Simulation summary

With r2SCAN+D4, we obtain for Ag1 Al4 Cu3 O8 [No. 166] an electron effective mass of 0.67 electron masses. With r2SCAN+D3(BJ), we obtain for Hf4 S10 Zr1 [No. 12] (remark: doubtful) an electron effective mass of 0.65 electron masses. Calculations on C₁₄H₂₀MnN₂S₁₀ [No. 2] with LDA+U (remark: doubtful) yield an electron effective mass of 3.98 electron masses. With r2SCAN+D4, we obtain for C₁₄H₈S₂ [No. 14] (under an applied pressure of 2 GPa) an electron effective mass of 1.77 electron masses.